Computed values

crystal, space group, case, functional, remark, result
HfS2 (P-3m1) with As on 1.04% of the S sites (3.1×10²⁰ cm⁻³), -, "bulk layered crystal, periodic array of neutral dopants, at the undoped r2SCAN+rVV10 lattice, no spin-orbit coupling", TASK on r²SCAN+rVV10 geometries, not checked against measurements, magnetic moment per dopant 1 μB; magnetic moment on As 0.33 μB; magnetic moment on As's neighbors 0.04 μB
zinc-blende InP, F-43m, "In on P's site, charge +2, spin 1, about C3v symmetry, nucleus: In with 3 P at 2.52 to 2.55 Å and 1 In at 2.85 Å, 2.85 Å from the atom with the most spin, mean of 3 alike", DFT-HSE06, the ground state is unsure; the isotropic part lacks core polarization, principal ¹¹⁵In hyperfine value (smallest in size) 14.2 MHz; principal ¹¹⁵In hyperfine value (middle in size) 14.5 MHz; principal ¹¹⁵In hyperfine value (largest in size) 150 MHz
the reaction HCOOH* → CHOH* + O* on Ir(111) precovered with 2.9 PF3 per nm², -, 1.03 nm² cell, r²SCAN+rVV10//rev-vdW-DF2, not checked against measurements, reaction energy (each species adsorbed separately) 0.19 eV
non-crystalline In–Ga–Zn oxide with [In]:[Ga]:[Zn] = 10:1:1, -, "In atom (bonded to 5 O; to 6 O without the defect; 2.88 Å from the defect) at an O vacancy (charge +2; the missing O was bonded to 3 In and 1 Ga; nearest metals Ga at 2.0 Å, In at 2.3 Å, In at 2.4 Å, In at 2.9 Å and In at 3.5 Å)", HSE06 on r²SCAN geometries, "such values missed their lab check, which had only other elements; a learned potential made the glass; includes a lasting rearrangement of the glass", quadrupole coupling C_Q of ¹¹⁵In 364 MHz
"HCl-dosed m-WO₃(001), initially clean, at an uptake of 3.7 HCl nm⁻²", -, "removal of one surface atom as WO2Cl2(g), 1.08 nm² supercell", HSE06//r²SCAN+rVV10, not checked against measurements; an upper bound, "removal energy (at the easiest site found, with any ligands taken from the surface) 2.51 eV"
CuCl(110), -, "reaction Cu* + Cl* + H(Me2amd)(g) → Cu(Me2amd)* + HCl(g) (Me2amd = N,N'-dimethylacetamidinate) at a top Cu atom (originally bonded to 3 Cl), 1.60 nm² cell", HSE06-D3(BJ)//r²SCAN+rVV10, "not checked against measurements; the whole slab distorted, so it may not be the real surface", reaction energy of the ligand's uptake 0.28 eV
monoclinic HfO₂, -, "pair made of a sulfur atom occupying an oxygen lattice site and a zirconium atom occupying a hafnium lattice site, charge 0, on the O site with 3 Hf at 2.04 to 2.14 Å, atom: S with 4 Hf at 2.37 to 3.18 Å, 1 Zr at 2.55 Å and 8 O at 2.68 to 3.00 Å, part of the defect", DFT-r2SCAN, -, Bader charge of S (ground state) -1.11 e
atomic F on the Al-terminated Al3Ti(110) surface, -, "1.4 F atoms/nm², most stable site", rev-vdW-DF2, this method missed its lab check on pure metals, "adsorption energy (F taken from gaseous HF minus ½ H2, negative if exothermic) -1.52 eV"
"SiH₂CH₃ on the N(CH₃)₂-modified TaSi₂(101̄2) slab (silicon termination, initial N(CH₃)₂ surface density 3.9 per nm²)", -, supercell area of 1.53 nm², rev-vdW-DF2, this method missed its lab check on clean surfaces; the surface itself rearranges, "formation energy (against CH4(g), SiH4(g) and H2(g)) -0.52 eV; change in adsorption energy from the clean surface (positive if weaker) 0.32 eV"
zinc-blende GaP, F-43m, "Pt on Ga's site, charge +1, spin 1, about Cs symmetry, nucleus: P with 4 Ga at 2.36 to 2.37 Å, 5.93 Å from the atom with the most spin, mean of 3 alike", PBEsol on HSE06 geometries, the ground state is unsure; the isotropic part lacks core polarization; in a test radical the isotropic part was over 25% off the all-electron value, isotropic ³¹P hyperfine coupling a 23.0 MHz; axial ³¹P hyperfine coupling b (A∥ = a + 2b) 4.76 MHz
In-Zn-O in the amorphous phase (In:Zn at. ratio 1:5), -, "O atom (bonded to 2 In and 2 Zn; to 2 In and 1 Zn without the defect; 2.50 Å from the defect) at interstitial H (charge +1; as a hydroxyl; nearest metals Zn at 2.4 Å, Zn at 2.4 Å, Zn at 2.5 Å, Zn at 2.8 Å and Zn at 2.8 Å)", DFT-r2SCAN, "not checked against measurements; a learned potential made the glass; without the cell's charged background, about 0.2 eV higher per unit of positive charge; with the core hole its sign may differ", initial-state O 1s binding-energy shift (relative to its element's mean in the defect-free film) 0.19 eV; initial-state O 1s binding-energy shift (relative to the same atom without the defect) 0.47 eV
aqueous silicon–hydrogen bond oxidation in the SiH₂(SiH₃)–H cluster model of Si with H₂SO₅ as the oxidizer, -, "3 additional explicit water molecules, 1 M preassociated etchant, single-step oxidation", r²SCAN-D4/SMD//B3LYP-D4, this method missed its lab check, "Gibbs energy of the reactant complex relative to the separated reactants (25 °C) 32.0 kJ/mol; Gibbs energy of the transition state relative to the separated reactants (Si-O forms, H-O forms, Si-H breaks, O-O breaks and H transfer, 25 °C) 77.5 kJ/mol; Gibbs energy of the product complex relative to the separated reactants (25 °C) -393.3 kJ/mol"
GaAs, "F4̄3m, no. 216", "Au_Ga substitutional defect at a 90° Shockley partial with As core, Burgers vector 1/6⟨112⟩, line along ⟨110⟩, glide plane (111), core structure: glide set, with the double-period reconstruction, one defect per 16.0 Å of line", HSE06 on r²SCAN geometries, not checked against measurements, "most stable charge state (at the core, Fermi level at mid-gap) -2 e; most stable charge state (in the bulk, Fermi level at mid-gap) -1 e; transition level above the bulk valence band (+1/0, in the bulk) 0.02 eV; transition level above the bulk valence band (0/-1, in the bulk) 0.36 eV; transition level above the bulk valence band (-1/-2, in the bulk) 0.70 eV"
rhombohedral LaAlO₃, -, silver interstitial, DFT-HSE06, a lower state may be missing; this method missed its lab check on levels, emission width at 300 K (electron capture at charge +2) 0.75 eV
m-ZrO₂, -, "nickel atom occupying a zirconium lattice site, charge 0, spin 1, about C1 symmetry, nucleus: Ni with 6 O at 1.86 to 2.18 Å, part of the defect and with the most spin", DD-PBE0 on HSE06 geometries, "not checked against measurements; a lower, rearranged state exists", quadrupole coupling eQVzz/h of ⁶¹Ni -29.9 MHz
BiAlO₃ perovskite, -, "space group R3c, zero stress, pseudocubic axes with a ≤ b ≤ c", DFT-PBEsol, "the same calculation in r2SCAN+rVV10 missed its lab check; the cell is polar, so this may be a frozen ferroelectric's response", soft-mode share of the ionic permittivity along b 0.26; soft-mode share of the ionic permittivity along c 0.26
interfacial Zr in the Rh(111)/N-TiN(111) coincidence interface (N-terminated TiN), -, "1.00 nm² of interface per solute atom, surface cell ratio 16:13, relative rotation 13.9°, residual TiN strain -0.4% / -0.4%", DFT-PBEsol, "the same calculation in r2SCAN missed its lab check; an idealized interface, with no sites tried inside the TiN", Rice-Wang change in the work of separation per solute atom (negative if embrittling) (solute on the TiN fracture surface) -0.64 eV
CH3 adsorbed on Ru/Si-terminated CsCl-type RuSi(110) precovered with 6.2 CO per nm², -, supercell area of 0.97 nm², r²SCAN+rVV10//rev-vdW-DF2, the same calculation in rev-vdW-DF2 missed its lab check on clean surfaces; the surface itself rearranges, adsorption energy (negative if bound) -2.01 eV; change in adsorption energy from the clean surface (positive if weaker) -0.33 eV
diamond cubic Si, "Fd3̄m, no. 227", "calcium interstitial, charge 0, spin 1, about C3v symmetry, nucleus: Ca with 10 Si at 2.56 to 2.82 Å, part of the defect and with the most spin", DFT-HSE06, probably depends on the cell's size; the isotropic part lacks core polarization, isotropic ⁴³Ca hyperfine coupling a -0.13 MHz; axial ⁴³Ca hyperfine coupling b (A∥ = a + 2b) 0.16 MHz
a-SiO₂ terminated by OH at an areal density of 4.1 nm⁻², -, "band of the O-H stretch of hydrogen-bonded OH bonded to Si (the 3rd highest in wavenumber of 3 such; one mode per cell) at the reacting site before the step O-H* + (O)2Hf(NEtMe)2* → (O)3Hf(NEtMe)* + HNEtMe (earlier: Hf(NEtMe)4 binds at O-H and loses NEtMe as HNEtMe, then the grafted group loses NEtMe as HNEtMe to another O-H), 1.5 nm² surface cell", DFT-PBEsol, "not checked against measurements; one small patch, and a learned potential made the glass; rough, from few k-points", "infrared intensity (per cell, summed over both in-plane directions) 2300 km/mol"
the reaction SiH2I2* → SiH2I* + I* on Ni-terminated δ-Ni2Si(100) (axes b < a < c) precovered with 5.7 I per nm², -, 1.05 nm² cell, harmonic transition-state theory on RPBE//rev-vdW-DF2, "an adsorbed state may be short-lived; a lower path, on which other bonds change too, may exist; the reactant is unbound in this method, so this means little", log10 of the forward rate constant in s⁻¹ (200 °C) 1.2; log10 of the forward rate constant in s⁻¹ (300 °C) 3.2; log10 of the forward rate constant in s⁻¹ (400 °C) 4.5
Ta, "Im3̄m, no. 229", "scandium diffusing by the vacancy mechanism, on the Ta sublattice, in a pair with one Ta vacancy", optB86b-vdW on r²SCAN geometries, not checked against measurements, migration barrier (in all three dimensions) 0.83 eV; top of the highest hop in which the guest moves (above the lowest guest-vacancy pair) 0.36 eV; solute-vacancy binding energy (positive if they attract) 0.56 eV
non-crystalline In–Ga–Zn oxide with [In]:[Ga]:[Zn] = 3:2:1, -, "O atom (bonded to 4 In; 3.15 Å from the defect) at an O vacancy holding one H (charge +1; as H on metal; the missing O was bonded to 3 In; nearest metals In at 2.0 Å, In at 2.5 Å, In at 3.2 Å, In at 3.3 Å and Ga at 3.5 Å)", LAK on r²SCAN geometries, "such values missed their lab check; a learned potential made the glass; the sign means little, as η is near 1", quadrupole coupling C_Q of ¹⁷O -1.60 MHz
RhSi, "Pnma, no. 62", "interstitial gallium (Gaᵢ) diffusion, c > a > b", DFT-r2SCAN, -, Bader charge of Ga (at the transition state) 0.35 e; magnetic moment of Ga (at the transition state) 0 μB; relaxation volume (at the transition state) 19.0 Å³; shortest Ga-Si distance (at the transition state) 2.35 Å; shortest Ga-Rh distance (at the transition state) 2.38 Å